{"formula": "amorphous InGaZnO4 of low density (5.24 g/cm³)", "case": "In atom (bonded to 5 O; 2.79 Å from the defect) at interstitial H (charge -1; as H on metal; nearest metals Zn at 1.8 Å, In at 1.9 Å, In at 2.8 Å, Ga at 2.8 Å and In at 3.1 Å)", "xc": "HSE06 on r2SCAN geometries", "remark": "such values missed their lab check, which had only other elements; a learned potential made the glass; usually not the lowest form at this charge", "¹¹⁵In C_Q [MHz]": 133}
{"formula": "amorphous In-Ga-Zn oxide (In:Ga:Zn = 5:1:6)", "case": "In atom (bonded to 4 O at 2.03 to 2.08 Å), defect-free, quenched sample 1", "xc": "HSE06 on r2SCAN geometries", "remark": "such values missed their lab check, which had only other elements; a learned potential made the glass", "¹¹⁵In C_Q [MHz]": 308}
{"formula": "a-InGaZnO (In:Ga:Zn = 3:1:2)", "case": "In atom (with a share of the trapped electrons; neighbours O at 2.14, 2.18 and 2.28 Å; nearest metal Zn at 2.88 Å; 1.65 Å from the defect) at an O vacancy (charge 0; the missing O was bonded to 1 In and 3 Zn; nearest metals In at 1.7 Å, Zn at 2.0 Å, Zn at 2.3 Å, Zn at 2.5 Å and Zn at 3.4 Å)", "xc": "HSE06 on r2SCAN geometries", "remark": "such values missed their lab check, which had only other elements; a learned potential made the glass; it may ionize in a larger cell", "¹¹⁵In C_Q [MHz]": 314, "quadrupolar asymmetry parameter ηQ": 0.64}
{"formula": "a-In₂O₃", "case": "In atom (bonded to 5 O; to 6 O without the defect; 2.69 Å from the defect) at an O vacancy (charge +2; the missing O was bonded to 3 In; nearest metals In at 2.5 Å, In at 2.7 Å, In at 2.8 Å, In at 2.9 Å and In at 3.6 Å)", "xc": "HSE06 on r2SCAN geometries", "remark": "such values missed their lab check, which had only other elements; a learned potential made the glass", "¹¹⁵In C_Q [MHz]": 329}
{"formula": "a-InGaZnO (In:Ga:Zn = 3:1:1)", "case": "In atom (bonded to 5 O; 3.87 Å from the defect) at an O vacancy (charge +2; the missing O was bonded to 3 In; nearest metals In at 2.6 Å, In at 2.6 Å, In at 2.7 Å, In at 3.1 Å and In at 3.5 Å)", "xc": "DFT (r2SCAN)", "remark": "such values missed their lab check, which had only other elements; a learned potential made the glass", "¹¹⁵In C_Q [MHz]": -143, "quadrupolar asymmetry parameter ηQ": 0.75}
{"formula": "amorphous In-Ga-Zn oxide (In:Ga:Zn = 1:3:2)", "case": "In atom (bonded to 5 O; 3.80 Å from the defect) at interstitial H (charge -1; as H on metal; nearest metals Ga at 1.6 Å, Zn at 2.0 Å, Ga at 2.6 Å, Ga at 2.9 Å and Ga at 3.0 Å)", "xc": "DFT (r2SCAN)", "remark": "such values missed their lab check, which had only other elements; a learned potential made the glass; usually not the lowest form at this charge", "¹¹⁵In C_Q [MHz]": 389, "quadrupolar asymmetry parameter ηQ": 0.58}
{"formula": "amorphous In-Ga oxide (In:Ga = 3:1)", "case": "In atom (bonded to 5 O at 2.07 to 2.32 Å) (the lower in coupling of 2 such), defect-free, quenched sample 4", "xc": "HSE06 on r2SCAN geometries", "remark": "such values missed their lab check, which had only other elements; a learned potential made the glass", "¹¹⁵In C_Q [MHz]": -220}
{"formula": "a-InGaZnO (In:Ga:Zn = 10:1:1)", "case": "In atom (bonded to 5 O at 2.07 to 2.17 Å) (the lower in coupling of 2 such), sample 2, generated by quenching, no defect introduced", "xc": "DFT (r2SCAN)", "remark": "such values missed their lab check, which had only other elements; a learned potential made the glass", "¹¹⁵In C_Q [MHz]": 192, "quadrupolar asymmetry parameter ηQ": 0.71}
{"formula": "a-InGaZnO (In:Ga:Zn = 5:1:3)", "case": "In atom (bonded to 6 O; 3.35 Å from the defect) at an O vacancy (charge +2; the missing O was bonded to 1 In, 1 Ga and 2 Zn; nearest metals Zn at 2.0 Å, Zn at 2.3 Å, In at 2.6 Å, Ga at 2.9 Å and Ga at 3.2 Å)", "xc": "HSE06 on r2SCAN geometries", "remark": "such values missed their lab check, which had only other elements; a learned potential made the glass; includes a lasting rearrangement of the glass", "¹¹⁵In C_Q [MHz]": -220}
{"formula": "a-InGaZnO (In:Ga:Zn = 2:1:1)", "case": "In atom (bonded to 6 O; 3.67 Å from the defect) at an O vacancy holding one H (charge +1; as H on metal; the missing O was bonded to 2 In, 1 Ga and 1 Zn; nearest metals In at 2.1 Å, Zn at 2.2 Å, In at 2.2 Å, Ga at 2.5 Å and Zn at 3.0 Å)", "xc": "HSE06 on r2SCAN geometries", "remark": "such values missed their lab check, which had only other elements; a learned potential made the glass", "¹¹⁵In C_Q [MHz]": -274}
{"formula": "amorphous In-Ga-Zn oxide (In:Ga:Zn = 4:1:1)", "case": "In atom (bonded to 5 O; 3.88 Å from the defect) at interstitial H (charge -1; as H on metal; nearest metals Zn at 1.7 Å, Ga at 1.7 Å, Zn at 2.3 Å, Zn at 2.7 Å and Ga at 3.1 Å)", "xc": "DFT (r2SCAN)", "remark": "such values missed their lab check, which had only other elements; a learned potential made the glass; usually not the lowest form at this charge; the sign means little, as η is near 1", "¹¹⁵In C_Q [MHz]": 48, "quadrupolar asymmetry parameter ηQ": 0.91}